Calculated properties

PBEsol ΔSCF on r²SCAN+rVV10 geometries run on monoclinic ZrO2(-111) hydroxylated to 4.5 bridged OH groups/nm², C atom (bonded to 3 H and C; one of 3 alike) of intact adsorbed tBuCOOH, adsorbate coverage of 0.75 per nm² (remark: its lab check passed, but had no case like this; at best metastable, as a reacted form is lower) finished: C 1s BE (vs. E_vac of the adsorbate-free surface, one-point calibration to experiment) = 290.12 eV
transition-state theory on PBEsol with r²SCAN+rVV10's prefactor run on lone W adatom on the Sb-alloyed Cu(111) surface, with Sb in 25% of top-layer sites (remark: not checked against measurements; the adatom is metastable, as it's lower once it enters or rearranges the surface; functionals disagree on its spin; the added element's arrangement is assumed) finished: hop frequency per pathway in the easiest direction at 25 °C = 1400 s⁻¹, hop frequency per pathway in the easiest direction at 100 °C = 110000 s⁻¹, hop frequency per pathway in the easiest direction at 250 °C = 1.6e+07 s⁻¹, hop frequency per pathway in the easiest direction at 400 °C = 2.6e+08 s⁻¹
rev-vdW-DF2 run on CN adsorbed on Al/Ir-terminated IrAl(110) precovered with 15.6 Al per nm², 1.02 nm² cell (remark: this method missed its lab check on clean surfaces; the surface itself rearranges) finished: formation energy referenced to gas-phase CH4, NH3 and H2 = 2.59 eV, adsorption energy relative to that on the clean surface (positive = destabilized) = 0.42 eV
r²SCAN ΔSCF on r²SCAN+rVV10 geometries run on trimethylsilylated α-cristobalite SiO2(101) (2.4 OSiMe3/nm², 2.4 OH/nm²), O atom (in O2S; bonded to S, and to Si of the surface) of reacted SO2 (turned into CH3O2S (with CH3 from the slab, on Si)), adsorbate coverage of 0.61 per nm² (remark: its lab check passed, but had no case like this; one of several forms of this termination; other products may be lower) finished: O 1s BE (vs. E_vac of the adsorbate-free surface, one-point calibration to experiment) = 537.03 eV, O 1s binding energy shift relative to the substrate peak = -0.24 eV, O 1s core-level shift excluding final-state screening, relative to the same line of the substrate = 0.18 eV, ΔBE_final(O 1s) vs. substrate peak = -0.42 eV
TASK run on interstitial O near the interface of SiO2 on the polar faces of 4H-SiC, 3.1 Å into the amorphous SiO2 from interface 1, the Si face, (0001), of 4H-SiC against SiO2, bonded to 1 O + 1 Si at charge 0, bonded to 2 Si at charge -2 (remark: one site in one model; a metastable level in HSE06; the same calculation in HSE06 missed its lab check) finished: ε(0/-1) − E_VBM, 4H-SiC = 0.64 eV, ε(-1/-2) − E_VBM, 4H-SiC = 0.72 eV
r²SCAN run on zircon (ZrSiO4), Zr vacancy, spin state with total moment 1 μB for defect charge +1 and 0 μB for defect charge 0 (remark: the spin is unsure) finished: mass-weighted atomic displacement between the relaxed +1 and 0 charge states = 1.87 amu^½ Å, maximum ionic displacement between the +1 and 0 charge states = 0.15 Å
r²SCAN run on wurtzite gallium(III) nitride, Zn-for-Ga substitution complexed with F at an interstitial site, charge state 0 finished: average partial charge from Bader analysis of 2 gallium atoms 3.1 Å away from the defect center = 1.65 e, average partial charge from Bader analysis of 2 gallium atoms 3.3 Å away from the defect center = 1.61 e, Bader charge of one Ga atom 3.4 Å from the defect center = 1.61 e, Bader charge of one N atom 3.4 Å from the defect center = -1.60 e, average partial charge from Bader analysis of 2 gallium atoms 3.6 Å away from the defect center = 1.60 e, Bader charge of one N atom 3.6 Å from the defect center = -1.61 e
r²SCAN+rVV10 run on Ir(111), with a quarter layer of O in fcc hollows (2×2), after adsorbing 7.9 F per nm², 1.02 nm² cell (remark: a rebuilt layer, which a real surface needn't reach) finished: mean Bader charge per added fluorine atom bonded to 1 Ir = -0.51 e, d(F-Ir), mean for added F bonded to 1 Ir = 1.899 Å
DD-r²SCAN run on c-silicon, substitutional Au complexed with Na at an interstitial site, spin magnetic moments of 0 and 1 μB in charge states 0 and -1, respectively, metastable in charge state 0 (remark: the spin is unsure; a lower electronic state was found; such values missed their lab check) finished: vertical emission energy for radiative electron capture at charge state 0 = 0.34 eV, vertical photoionisation energy for electron release from charge state -1 = 0.65 eV, Eem^vert (h⁺ capture, initial q = -1) = 0.50 eV, vertical optical transition energy for hole ionization at q = 0 = 0.80 eV
DD-PBE0 on HSE06 geometries run on germanium-I, substitutional Fe, at the measured lattice, charge -2, spin 2, about D2d symmetry, nucleus: Ge with 1 Fe at 2.40 Å and 3 Ge at 2.44 to 2.45 Å, 2.4 Å from the atom with the most spin, mean of 4 alike (remark: the isotropic part lacks core polarization) finished: a_iso(⁷³Ge) = -4.26 MHz, b(⁷³Ge) (hyperfine tensor with A∥ = a + 2b) = -0.15 MHz
RPBE//r²SCAN+rVV10 run on fluorinated monoclinic ZrO2(-111), with 18.0 F per nm², reaction Zr* + 4 F* + 2 N2H4(g) → Zr vacancy + ZrF4(N2H4)2(g) at a top Zr atom (originally bonded to 6 F; already out on the surface, 6.4 Å from its lattice site), in a rebuilt form of the surface, 1.33 nm² cell (remark: not checked against measurements; the surface has many rebuilt forms, and lower ones may exist; the surface is metastable, as it has a lower form) finished: ΔE_rxn per atom removed (overall reaction) = -0.32 eV
B2GP-PLYP-D3(BJ)//ωB97X-D3(BJ) run on gas-phase dissociative ionization e⁻ + TeH(NHtBu) → Te(NHtBu)⁺ + H + 2 e⁻ (remark: not checked against measurements; a ground state's spin is unsure) finished: 0 K thermochemical limit for the reaction = 9.86 eV
HISS run on zinc-blende GaAs (F-43m), interstitial W, net spin 2 μB at charge +2 and 1 μB at charge +1 (remark: such values missed their lab check) finished: Franck–Condon relaxation energy in charge state +2 after a vertical transition from charge state +1 = 0.19 eV, Huang–Rhys factor S for relaxation in charge state +2 from the geometry of charge state +1 = 14, effective vibrational quantum ħΩ at charge +2 along the generalized coordinate Q between charge states +2 and +1 = 13 meV, Franck–Condon relaxation energy in charge state +1 after a vertical transition from charge state +2 = 0.19 eV, Huang–Rhys factor S for relaxation in charge state +1 from the geometry of charge state +2 = 12, effective vibrational quantum ħΩ at charge +1 along the generalized coordinate Q between charge states +2 and +1 = 14 meV
r²SCAN+rVV10 run on bare β-Si3N4(0001), reaction ZrCl4 → ZrCl3* + Cl* (dissociative adsorption), in-plane supercell area of 1.50 nm² (remark: not checked against measurements) finished: adsorption energy prior to reaction (negative values indicate binding) = -5.96 eV, reaction energy from infinitely separated reactants to the product, best site found = -6.31 eV
DFT-LDA run on rs-AlN with 8.33 cation% B and 8.33 cation% La, relaxed lattice parameters and positions (zero stress), one Al40B4La4N48 SQS, no configurational averaging (remark: not checked against measurements) finished: unit-cell dimension a = 4.170 Å
optB88-vdW//rev-vdW-DF2 run on Si3H8* → SiH3SiHSiH3* + H* (MnP-type RhSi(011), b < a < c, Si-terminated, precovered with 12.6 Si nm⁻²), in-plane cell area 1.58 nm² (remark: not checked against measurements; the search may have missed a lower arrangement of the layer) finished: reaction energy with each species adsorbed separately = -0.79 eV
r²SCAN+rVV10//rev-vdW-DF2 run on Hf(HF)NF3 adsorbed on the Hf/N-terminated HfN(100) surface (remark: the same calculation in rev-vdW-DF2 missed its lab check) finished: formation energy taking Hf(s), HF(g), NH3(g) and H2(g) as the reference states = -10.18 eV
r²SCAN+rVV10 run on PtSSe (Se-Pt-S from the bottom) on PtSe2 bilayer sliding from AbC AcB to AbC BaC stacking, stacking notation starts at the bottom, capitals mark anions, common in-plane lattice imposed on the layers (remark: not checked against measurements) finished: work of separation of the AbC BaC stacked bilayer = 19.69 meV/Å², sliding energy barrier from AbC BaC stacking = 23.38 meV per unit cell, areal energy barrier to sliding, leaving the AbC BaC stacking configuration = 2.031 meV/Å², sliding energy barrier from AbC AcB stacking = 22.02 meV per unit cell, interlayer shear strength τs out of AbC BaC stacking = 489 MPa
r²SCAN on r²SCAN+rVV10 geometries run on Mo-site-doped 2H-MoTe2 (P63/mmc) with an atomic ratio Sn/(Mo + Sn) of 4.17% (5.4×10²⁰ cm⁻³), bulk layered structure, periodically repeated neutral impurities, r2SCAN+rVV10 lattice of the pure host, spin-orbit coupling not included (remark: not checked against measurements) finished: calculated mean in-gap impurity-band position ⟨EIB⟩ − E_VBM (minority spin) = 0.43 eV, calculated bottom of the in-gap minority-spin impurity band, measured from the valence band maximum = 0.00 eV, calculated top of the minority-spin in-gap impurity band relative to the VBM = 0.56 eV, degree of filling of the minority-spin dopant band in the forbidden gap = 33 %, fraction of the minority-spin in-gap impurity band localized on Sn = 2 %, contribution of the atoms neighboring Sn to the minority-spin in-gap impurity band = 6 %
HSE run on α-Al2O3 (R-3c), Sn on Al's site, net spin 1 μB at charge 0 and 0 μB at charge -1 (remark: one charge is never the lowest (negative U); such values missed their lab check) finished: luminescence band width at 0 K for capture of a hole by the defect with charge -1 = 0.68 eV
r²SCAN molecular dynamics run on TiN(100), initially bare, with N swapped for 3 Cl at 2.8 nm⁻², recoil ejection of N from the surface, primary knock-on atom N, 2.65 Å deeper than the outermost atom, 4 N–Ti bonds to the slab, directed along the normal toward vacuum, 0.71 nm² cell, 0 K (remark: not checked against measurements; it passes close to another atom; from the kinematics of one elastic head-on hit from behind, so not a sputtering threshold) finished: minimum He ion energy needed to transfer the threshold recoil energy = 16.6 eV, minimum Ne ion energy needed to transfer the threshold recoil energy = 11.9 eV, minimum Ar ion energy needed to transfer the threshold recoil energy = 14.9 eV, minimum Kr ion energy needed to transfer the threshold recoil energy = 23.4 eV, minimum Xe ion energy needed to transfer the threshold recoil energy = 33.0 eV, knock-on threshold (incident electron energy) = 68.7 keV
HSE06 on r²SCAN geometries run on SiC (silicon carbide) (P6_3mc), W on the Si sublattice at the C-terminated core of the Frank partial dislocation of vacancy character, polytype 4H, Burgers vector b = 1/4[0001], line sense ⟨11-20⟩, fault lying in (0001), best core structure located, defects 12.3 Å apart along the core (remark: the same calculation in r2SCAN missed its lab check in Si) finished: binding energy to the dislocation (positive = attractive) for a mid-gap Fermi level, charge state 0 at the core and +1 in the bulk = 2.34 eV, defect–dislocation binding energy for q = +1, positive for attraction = 2.14 eV, defect–dislocation binding energy for q = 0, positive for attraction = 2.46 eV
r²SCAN run on rhombohedral LN (R3c), Y-for-Nb substitution (remark: this charge state isn't settled) finished: yttrium Bader net charge at a total defect charge of +4 = 2.27 e, yttrium Bader net charge at a total defect charge of +2 = 2.25 e
transition-state theory with Eckart tunneling on ωB97M-V//ωB97X-D3(BJ) run on gas-phase protolysis Mo((CH3)3CN)2(N(CH3)2)2 + CH3OH → Mo((CH3)3CN)2(N(CH3)2)(CH3O) + HN(CH3)2 (remark: this method missed its lab check on rates) finished: log10 k_HPL at 100 °C (k in cm³/molecule/s) = -16.7, log10 k_HPL at 200 °C (k in cm³/molecule/s) = -16.5, log10 k_HPL at 300 °C (k in cm³/molecule/s) = -16.4, log10 k_HPL at 400 °C (k in cm³/molecule/s) = -16.2
HSE06 ΔSCF on r²SCAN geometries run on amorphous indium-gallium oxide (1:5 In:Ga), O atom (neighbours Ga at 1.77 Å (which has 4 O), Ga at 1.78 Å (4 O); 2.34 Å from the defect) at interstitial H (charge -1; as H on metal; nearest metals In at 1.7 Å, Ga at 2.3 Å, Ga at 2.7 Å, Ga at 2.9 Å and Ga at 3.0 Å) (remark: not checked against measurements; a learned potential made the glass; usually not the lowest form at this charge; includes a lasting rearrangement of the glass; without the cell's charged background, about 0.2 eV higher per unit of positive charge) finished: O 1s BE shift vs. mean O BE of the defect-free film = -1.13 eV
GGA-PBEsol run on supported Re_5 cluster on bare m-HfO2(-111), lowest-energy structure found, unreacted with the surface (remark: the same calculation in r2SCAN+rVV10 missed its lab check; rests on an intact structure that is metastable against reacting with the surface) finished: island binding energy per atom with respect to well-separated adatoms (> 0 if bound) = 3.21 eV, E_(N−1) + E1 − EN (adsorbed clusters and isolated adatom) = 4.70 eV, reaction energy for dissociation into adsorbed fragments of 3 and 2 atoms = 5.68 eV
LAK + Landauer transport run on O at the Σ19 (116)[1-10] symmetric tilt grain boundary in bcc W, interstitial, 3.23 solute atoms per nm² (remark: the same calculation in r2SCAN missed its lab check on pure metals' clean boundaries; the functionals differ widely on the added resistance; may not be converged) finished: increase in resistance-area product over the clean boundary = -0.12 fΩ m², specific resistance = 1.45 fΩ m², average electron reflection coefficient = 52.9 %, Landauer conductance divided by cross-sectional area = 0.3641 ×10¹⁵ S/m²
LAK on r²SCAN geometries run on amorphous gallium-zinc oxide (5:1 Ga:Zn), O atom (bonded to 2 Ga and 1 Zn; 3.66 Å from the defect) at an O vacancy holding one H (charge -1; as H on metal; the missing O was bonded to 3 Ga; nearest metals Ga at 1.6 Å, Ga at 2.1 Å, Ga at 2.2 Å, Zn at 3.2 Å and Ga at 3.6 Å) (remark: such values missed their lab check; a learned potential made the glass; metals trap two of the electrons) finished: ¹⁷O quadrupolar coupling constant C_Q = 4.00 MHz
r²SCAN run on Mo (molybdenum) (Im-3m), pair of substitutional copper (replacing molybdenum) and interstitial hydrogen atoms, 108-site supercell, pair separation 2.79 Å, 2 common host neighbors, H coordinated by 4 Mo finished: relaxation volume change ΔV_rel on pairing = 0.1 Å³, maximum host-atom displacement = 0.10 Å, net Bader charge of copper = -0.37 e, shortest Cu-Mo interatomic distance = 2.74 Å, Cu off-site displacement = 0.02 Å, net Bader charge of hydrogen = -0.53 e
r²SCAN run on TaAl3 (tantalum trialuminide) (I4/mmm), D0₂₂, ideal tension in [100], relaxed transverse and shear stresses finished: bond distance r_Ta–Al (bond with the largest elongation, ε_tensile = 12.5%) = 3.033 Å
HISS run on rutile (titania), Mo-for-Ti substitution, spin magnetic moments of 2 and 3 μB in charge states 0 and -1, respectively, metastable in charge state 0 (remark: depends on the cell's size; the host also self-traps holes; such values missed their lab check) finished: Eem^vert (h⁺ capture, initial q = -1) = 2.33 eV, vertical optical transition energy for hole ionization at q = 0 = 4.09 eV
PBEsol on HSE06 geometries run on cubic diamond (carbon), substitutional Be complexed with substitutional Mg, charge -1, spin 1/2, about Cs symmetry, nucleus: C with 3 C at 1.49 to 1.50 Å and 1 Mg at 2.01 Å, with the most spin finished: ¹³C Fermi contact term a = 83.5 MHz, dipolar ¹³C hyperfine coupling constant T (A∥ = a_iso + 2T) = 43.5 MHz, Voronoi atomic spin population ρ = 0.373 electrons